Calculated properties

At the PET-OMat-S (machine-learned potential) level, LaScSe$_{2}$ [P4/mmm] shows a G$_{H}$ of 21.65 GPa, a VRH Young's modulus of 58.70 GPa, a second-order elastic constant C$_{11}$ of 98.32 GPa, a second-order elastic constant C$_{12}$ of 84.93 GPa, a second-order elastic constant C$_{13}$ of 20.88 GPa and a second-order elastic constant C$_{33}$ of 160.5 GPa.
According to PET-OMAD-S (machine-learned potential), K$_{2}$CdSiS$_{4}$ [I$\bar{4}$2m] has a G$_{H}$ of 13.16 GPa, a VRH Young's modulus of 34.02 GPa, a second-order elastic constant C$_{11}$ of 48.60 GPa, a second-order elastic constant C$_{12}$ of 12.03 GPa, a second-order elastic constant C$_{13}$ of 10.03 GPa and a second-order elastic constant C$_{33}$ of 94.21 GPa.
At the MACE-MPA-0 (machine-learned potential) level, ordered Cd$_{0.2}$Hg$_{0.8}$Se [I$\bar{4}$] shows a G$_{H}$ of 13.05 GPa, a VRH Young's modulus of 35.25 GPa, a second-order elastic constant C$_{11}$ of 53.12 GPa, a second-order elastic constant C$_{12}$ of 29.91 GPa, a second-order elastic constant C$_{13}$ of 34.79 GPa and a second-order elastic constant C$_{33}$ of 48.38 GPa.
At the PBEsol level, ordered In$_{0.75}$Ga$_{0.25}$Sb [P$\bar{4}$m2] shows a G$_{H}$ of 21.39 GPa, a VRH Young's modulus of 55.31 GPa, a second-order elastic constant C$_{11}$ of 75.61 GPa, a second-order elastic constant C$_{12}$ of 22.85 GPa, a second-order elastic constant C$_{13}$ of 34.73 GPa and a second-order elastic constant C$_{33}$ of 64.28 GPa.
According to PET-OMat-S (machine-learned potential), La2ZrScGe2 [Immm] has a G$_{H}$ of 22.38 GPa, a VRH Young's modulus of 59.65 GPa, a ν (Hill average) of 0.333, an aggregate compressional wave velocity V$_{P}$ of 3.858 km s⁻¹, a transverse acoustic velocity v$_{T}$ in polycrystalline form of 1.932 km s⁻¹ and a Debye temperature (elastic) of 218.3 K.
At the PET-OMat-S (machine-learned potential) level, Zr$_{2}$Pt$_{2}$AlSb [I$\bar{4}$2d] shows a G$_{H}$ of 65.13 GPa, a VRH Young's modulus of 168.8 GPa, a second-order elastic constant C$_{11}$ of 217.3 GPa, a second-order elastic constant C$_{12}$ of 101.9 GPa, a second-order elastic constant C$_{13}$ of 98.15 GPa and a second-order elastic constant C$_{33}$ of 210.5 GPa.
At the rVV10 level, LiScBr4 [P2/m] shows a G$_{H}$ of 9.29 GPa, a VRH Young's modulus of 24.03 GPa and a ν (Hill average) of 0.293.
According to MACE-MPA-0 (machine-learned potential), LaIrGe$_{2}$Si [I4mm] has a G$_{H}$ of 53.36 GPa, a VRH Young's modulus of 138.5 GPa, a second-order elastic constant C$_{11}$ of 183.2 GPa, a second-order elastic constant C$_{12}$ of 68.41 GPa, a second-order elastic constant C$_{13}$ of 82.31 GPa and a second-order elastic constant C$_{33}$ of 196.0 GPa.